DFT results

[DFT-r2SCAN] cation-ordered wurtzite Zn3WN4 (remark: signs depend on the cell's orientation): piezoelectric stress coefficient (e15) = 0.13 C/m², piezoelectric stress coefficient (e24) = 0.27 C/m², piezoelectric stress coefficient (e31) = 0.34 C/m², piezoelectric stress coefficient (e32) = 0.27 C/m², piezoelectric stress coefficient (e33) = -0.62 C/m²
[r²SCAN with spin–orbit coupling] rock-salt ZrC [Fm-3m], electrons (remark: The undoped crystal's own electrons and holes change the coefficient by 10 μV/K or more up to 10²¹ per cm³ at 300 K, up to 10²¹ at 600 K and up to 10²¹ at 900 K, and the second set's often at heavier doping and lower temperature too. Those values hang on the overlap, and on giving electrons and holes the same relaxation time. r2SCAN can close a real gap. HSE06 gives these bands no gap): Seebeck coefficient at 900 K (doping 1e+18 per cm³) = -15 μV/K, Seebeck coefficient at 900 K (doping 1e+19 per cm³) = -15 μV/K, Seebeck coefficient at 900 K (doping 1e+20 per cm³) = -16 μV/K, Seebeck coefficient at 900 K (doping 1e+21 per cm³) = -25 μV/K
[r²SCAN+U and HSE06] rhombohedral Sr6Mn5O15 [R32]: largest shear thickness coupling k2 = 0.4 %, largest clamped film e31f = 0.26 C/m², largest harvesting figure = 0.52 GPa
[r²SCAN+rVV10 and r²SCAN] rhombohedral Mg4ZnSe5 [R3m]: elastic constant (C11) = 84.3 GPa, elastic constant (C12) = 40.2 GPa, elastic constant (C13) = 35.1 GPa, elastic constant (C33) = 92.3 GPa, elastic constant (C44) = 15.5 GPa, elastic constant (C14) = -7.6 GPa
[r²SCAN+U] monoclinic NiFe2(PO4)2 [P21/c]: nearest neighbours (P–O) = 1.53 Å, nearest neighbours (Fe–O) = 2.05 Å, nearest neighbours (Ni–O) = 2.08 Å
[r²SCAN+U] rhombohedral CsCr(CO3)2 [R-3], at 600 K: median speed (heat carriers along the best direction) = 2.4 km/s, median lifetime (heat carriers along the best direction) = 1.5 ps
[r²SCAN+rVV10] AgCr2Te4 [Fd-3m]: rms displacement along one axis at 298 K (Ag) = 0.121 Å, rms displacement along one axis at 298 K (Cr) = 0.105 Å, rms displacement along one axis at 298 K (Te) = 0.106 Å
[DFT-r2SCAN] tetragonal SrNiOS [P4/nmm]: vibrational free energy (50 K) = 39 meV/atom, vibrational free energy (100 K) = 36 meV/atom, vibrational free energy (200 K) = 21 meV/atom, vibrational free energy (298 K) = -5 meV/atom, vibrational free energy (600 K) = -125 meV/atom, vibrational free energy (1000 K) = -342 meV/atom
[r²SCAN with spin–orbit coupling] Sr2CaWO6 [P21/c], holes (remark: The holes are so heavy that they may hop rather than move in bands, which the calculation assumes): Seebeck coefficient at 600 K (doping 1e+18 per cm³) = 867 μV/K, Seebeck coefficient at 600 K (doping 1e+19 per cm³) = 668 μV/K, Seebeck coefficient at 600 K (doping 1e+20 per cm³) = 470 μV/K, Seebeck coefficient at 600 K (doping 1e+21 per cm³) = 272 μV/K
[r²SCAN with spin–orbit coupling] W3MoSe8 [P-6m2], holes (remark: The undoped crystal's own electrons and holes change the coefficient by 10 μV/K or more up to 10¹⁸ per cm³ at 900 K, and the second set's often at heavier doping and lower temperature too. Those values hang on the gap, and on giving electrons and holes the same relaxation time. r2SCAN usually makes a gap too narrow. HSE06 gives these bands a gap of 1.31 eV): Seebeck coefficient at 900 K (doping 1e+18 per cm³) = 478 μV/K, Seebeck coefficient at 900 K (doping 1e+19 per cm³) = 464 μV/K, Seebeck coefficient at 900 K (doping 1e+20 per cm³) = 273 μV/K, Seebeck coefficient at 900 K (doping 1e+21 per cm³) = 102 μV/K
[r²SCAN+rVV10] orthorhombic BaSeS [Cmcm] (remark: without LO-TO splitting): highest zone-center phonon frequency = 383 cm-1
[DFT-r2SCAN] tetragonal Ag2CdSiS4 [I-42m]: band edge's slope at 300 K (valence edge at a fixed lattice) = 0.21 meV/K, band edge's zero point shift (valence edge at a fixed lattice) = 54 meV, band edge's shift at 300 K (valence edge at a fixed lattice) = 98 meV